DFT results

Formula  Case  Theory  Remark  Quadrupole coupling C_Q of ¹⁷O [MHz]
amorphous InGaZnO4 of low density (4.75 g/cm³)  O atom (bonded to 1 In, 1 Ga and 1 Zn; to 1 Ga and 2 Zn without the defect; 2.65 Å from the defect) at an O vacancy (charge 0; the missing O was bonded to 2 In and 1 Ga; nearest metals In at 1.5 Å, Ga at 1.9 Å, Zn at 3.0 Å, In at 3.1 Å and Ga at 3.4 Å)  LAK on r2SCAN geometries  such values missed their lab check; a learned potential made the glass; includes a lasting rearrangement of the glass  4.77